r2SCAN run on BaAg2As2 (space group I4/mmm) (remark: has imaginary modes; without LO-TO splitting) finished: highest optical phonon frequency at Γ = 181 cm-1
r2SCAN run on strontium dodecahydro-closo-dodecaborate (space group P31c) (remark: without LO-TO splitting) finished: highest optical phonon frequency at Γ = 2611 cm-1
r2SCAN run on ZnTe6O13 (space group R-3) (remark: without LO-TO splitting) finished: highest optical phonon frequency at Γ = 781 cm-1
r2SCAN run on Sr2AgCuS2F2 (space group P-4m2) (remark: has imaginary modes; without LO-TO splitting) finished: highest optical phonon frequency at Γ = 320 cm-1
r2SCAN run on Ta5W3 (space group P4/mmm) (remark: without LO-TO splitting) finished: highest optical phonon frequency at Γ = 190 cm-1
r²SCAN+rVV10 run on K4BaBr6 (space group Cmcm) (remark: without LO-TO splitting) finished: highest optical phonon frequency at Γ = 170 cm-1
r2SCAN run on olivine Er2ZnS4 (remark: without LO-TO splitting) finished: highest optical phonon frequency at Γ = 372 cm-1
r2SCAN run on PtVO4 (space group I41md) (remark: without LO-TO splitting) finished: highest optical phonon frequency at Γ = 766 cm-1
r2SCAN run on Na4SnO3 (space group Cc) (remark: without LO-TO splitting) finished: highest optical phonon frequency at Γ = 597 cm-1
r2SCAN run on Hf3O3N2 (space group Cm) (remark: without LO-TO splitting) finished: highest optical phonon frequency at Γ = 822 cm-1
r²SCAN+rVV10 run on HgCd2Se3 (space group Cc) (remark: without LO-TO splitting) finished: highest optical phonon frequency at Γ = 193 cm-1
r2SCAN run on ZrIr3B4 (space group P63/m) (remark: without LO-TO splitting) finished: highest optical phonon frequency at Γ = 839 cm-1
r²SCAN+U+rVV10 run on Hg3VSe2F6 (space group C2/m) (remark: has imaginary modes; without LO-TO splitting) finished: highest optical phonon frequency at Γ = 596 cm-1
r2SCAN run on Na5TlF8 (space group I-4) (remark: without LO-TO splitting) finished: highest optical phonon frequency at Γ = 415 cm-1
r²SCAN+U run on Cs2RbMn2F7 (space group I4/mmm) (remark: without LO-TO splitting) finished: highest optical phonon frequency at Γ = 414 cm-1
r²SCAN+U run on MnSnF6 (space group Fm-3m) (remark: has imaginary modes; without LO-TO splitting) finished: highest optical phonon frequency at Γ = 618 cm-1